First-principles data

optB86b-vdW on r2SCAN geometries run on HfC (hafnium carbide) (space group No. 225), gallium diffusion by exchange with a vacancy, on C's site, paired with a vacancy of C (remark: not checked against measurements; activation energies built on it missed their lab check) finished: E_m (3D) = 3.28 eV, highest transition-state energy among the impurity hops, referenced to the ground-state impurity–vacancy complex = 2.38 eV
binary-encounter-Bethe (BEB) theory on G0W0 levels//ωB97X-D3(BJ) run on gaseous iPr-amd, name: the neutral radical of the N,N'-diisopropylacetamidinato ligand (remark: not checked against measurements) finished: electron energy E_max at peak ionization cross section = 74 eV
harmonic transition-state theory on rev-vdW-DF2 run on *N2O → *NO + *N on CO*-precovered Mo(110), 10.7 CO* nm⁻², 1.12 nm² cell (remark: this method missed its lab check on clean surfaces' barriers; the barrier may be too high, as the path starts above the reactants' lowest state; any barrier to entering the layer is left out) finished: log10 of the reactive sticking coefficient at 300 °C, neglecting site blocking by the layer = 0.0
ωB97M-V/C-PCM//B3LYP-D4 with no outer waters run on the aqueous equilibrium [VO2(C2H4O2)(H2O)3]⁺ + C2H4O2 ⇌ [VO2(C2H4O2)2(H2O)2]⁺ + H2O, ligand, in any protonation state: acetate (remark: not checked against measurements, and ωB97M-V/SMD's mean absolute error on binding constants is 9.3 log units) finished: base-10 logarithm of the equilibrium constant at 25 °C = -2.5
rev-vdW-DF2 run on TiN(111) with the next N layer sites fully taken by O and one third of the O capped with H, band of the Mo-Cl stretch of Cl bonded to Mo (mixed with the motion of the slab's own bonds; one mode per cell) at the reacting site after the step O-H* + MoO2Cl2 → O-MoO2Cl* + HCl, 0.9 nm² cell (remark: not checked against measurements; an idealized termination; the product may have lower forms) finished: infrared intensity per cell for polarization perpendicular to the surface = 23 km/mol
PBEsol ΔSCF on r2SCAN+rVV10 geometries run on bare Cu(100), surface Cu atom (bonded to 8 Cu, and to Si of the adsorbate; level with the adsorbate-free surface's top heavy atom) beside reacted SiH2I2 (split into SiH2 (on Cu) and 2 × I (on Cu)), coverage 0.99 per nm² (remark: its lab check passed, but had no case like this; other products may be lower) finished: Cu 2p3/2 core-level binding energy relative to E_F (calibrated against one experimental peak) = 932.85 eV, copper 2p3/2 core-electron binding energy shift (ΔCEBE) from the same level in the substrate = 0.04 eV
dielectric-dependent r2SCAN hybrid on r2SCAN geometries run on SiC (space group P63mc), Cr on Si's site at the Si core of the basal 30° Shockley partial, 4H polytype, Burgers vector 1/3⟨1-100⟩, line along ⟨11-20⟩, glide plane (0001), core structure: glide set, with its core atoms paired along the line, one defect per 12.3 Å of line (remark: the same calculation in r2SCAN missed its lab check in Si) finished: segregation energy to the dislocation for charge state 0, sign chosen so that positive means attraction = 0.45 eV
ωB97M-V/C-PCM//B3LYP-D4 run on the aqueous cleavage of the Cd-Te bond of Cd(OH)(H2O)2-TeH (a cluster model of CdTe) by H3PO4, 3 further explicit waters, etchant at 1 mol/L, a path on which the metal first binds the new group (remark: this method missed its lab check; a structure keeps a stray imaginary mode; includes the metal's uptake of water; the metal may hold too few waters) finished: ΔG_RC relative to isolated reactants (T = 25 °C) = -61.4 kJ/mol, G(TS1) − G(separated reactants) for Cd–O formation at 25 °C = -58.3 kJ/mol, Gibbs energy with respect to the infinitely separated reactants of the intermediate with the bond intact and a new group other than water coordinated to the metal at 25 °C = -67.6 kJ/mol, Gibbs energy of the second transition state relative to the separated reactants, Cd–O forms and Cd–Te breaks, 25 °C = -17.7 kJ/mol, ΔG_PC relative to isolated reactants (T = 25 °C) = -17.2 kJ/mol
ωB97M-V//ωB97X-D3(BJ) run on protonolysis reaction WOF3I(g) + HI(g) → WOF2I2(g) + HF(g) (remark: this method missed its lab check on transition metals' reaction enthalpies) finished: ΔH_r(T = 298 K) = 34.5 kJ/mol, free enthalpy of reaction Δ_rG at 100 °C and 1 bar = 38.8 kJ/mol, free enthalpy of reaction Δ_rG at 200 °C and 1 bar = 40.2 kJ/mol, free enthalpy of reaction Δ_rG at 300 °C and 1 bar = 41.5 kJ/mol, free enthalpy of reaction Δ_rG at 400 °C and 1 bar = 42.9 kJ/mol
r2SCAN ΔSCF run on ZrSiO4 (space group I41/amd), vacancy of O next to a vacancy of Zr, charge 0, atom: O with 1 O at 1.49 Å and 1 Si at 1.70 Å, 1.9 Å from the defect (remark: such values missed their lab check; less sure, as charge may have moved towards the hole) finished: O 1s core-level shift relative to the perfect crystal = 1.90 eV, core-hole screening component of the oxygen 1s XPS chemical shift vs. the defect-free crystal = -0.11 eV
RPBE on rescaled rev-vdW-DF2 geometries run on Ir in place of one W atom 1.2 Å below the Si-terminated tetragonal WSi2(112) surface (remark: the same calculation in rev-vdW-DF2 missed its lab check on pure metals) finished: ΔE_sub (Ir from Ir(s), W to W(s)) = -0.60 eV, energy of the impurity at this site relative to the same kind of site 5.1 Å deep (negative means more stable here) = -0.68 eV
rev-vdW-DF2 run on *RhCl(CO)2 → *Rh(CO)2 + *Cl on CH3*-precovered Rh(111), 6.0 CH3* nm⁻², 1.01 nm² cell (remark: this method missed its lab check on clean surfaces' barriers; the layer rearranges into a higher form than its reference, and a lower one may exist; the search may have missed a lower arrangement of the layer; any barrier to entering the layer is left out) finished: saddle-point energy with respect to the gaseous reactant = -2.59 eV
DD-r2SCAN run on bixbyite indium oxide, (V_In–Ti_In) defect complex, on the In site with 6 O neighbours at a mean 2.18 Å and the In site with 6 O neighbours at a mean 2.19 Å, net spin 2 μB at charge +2 and 1 μB at charge +1 (remark: the same atoms are lower as another defect; the host also self-traps holes; from an extrapolated curve; such barriers missed their lab check, and real ones can be far lower) finished: classical hole capture barrier at charge +1 from the configuration coordinate diagram = 0.00 eV
r2SCAN run on amorphous multicomponent oxide with In, Ga and Zn cations in a mole ratio of 2:1:3, Zn atom (bonded to 5 O; 3.40 Å from the defect) at an O vacancy (charge 0; the missing O was bonded to 1 In and 2 Zn; nearest metals Zn at 1.2 Å, In at 1.8 Å, Zn at 2.5 Å, Zn at 3.3 Å and Zn at 3.3 Å) (remark: such values missed their lab check; a learned potential made the glass) finished: zinc-67 quadrupolar coupling C_Q = -6.3 MHz, asymmetry parameter of the nuclear quadrupole interaction = 0.51
r2SCAN with HSE06 band edges run on GaAl3P4 (space group P-43m), Au on Ga's site, an ordered alloy (remark: spin-orbit coupling matters here, and is left out; less sure for a partly filled d or f shell) finished: (0/+) thermodynamic transition level above the valence band edge = 0.31 eV, (0/+) thermodynamic transition level below the conduction band edge = 2.00 eV, (−/0) thermodynamic transition level above the valence band edge = 1.00 eV, (−/0) thermodynamic transition level below the conduction band edge = 1.30 eV, (2−/−) thermodynamic transition level above the valence band edge = 1.45 eV, (2−/−) thermodynamic transition level below the conduction band edge = 0.86 eV
RPBE on rescaled PBEsol geometries run on Co (cobalt) (space group No. 194), suspended (10-10)-oriented film, 2.98 nm in thickness,, 28 atomic layers, both faces Co-terminated and cut 0.71 Å above the next layer, 300 K, current along [1-210] (remark: not checked against measurements; a lower magnetic state may have been missed) finished: ballistic conductance per unit width for a Fermi level shift of -0.2 eV = 39.8 G₀/nm, ballistic conductance per unit width for a Fermi level shift of -0.1 eV = 40.8 G₀/nm, ballistic conductance per unit width for a Fermi level shift of +0.1 eV = 43.2 G₀/nm, ballistic conductance per unit width for a Fermi level shift of +0.2 eV = 44.3 G₀/nm